Crystal	Space group	System	Theory	Result
vanadium gallium sulfide (V2GaS4)	I41/amd	-	PBEsol	volume per atom 17.5 Å3/atom
manganese tin sulfide (Mn3Sn2S2)	R-3m	-	SevenNet-l3i5 (machine-learned potential)	lowest zone-centre optic mode frequency (negative when imaginary) 43.44 cm-1
nickel silver sulfide (Ni2AgS4)	P2/m	-1.6% biaxial strain in the (001) plane	r2SCAN	distance from silver to the furthest atom in its first coordination sphere 2.551 angstrom; out-of-plane strain ε⊥ for the (001) orientation 1.847 %
Ni3AgCu2In2 intermetallic	R3m	-	MACE-MPA-0 (machine-learned potential)	E_form 0.03 eV/atom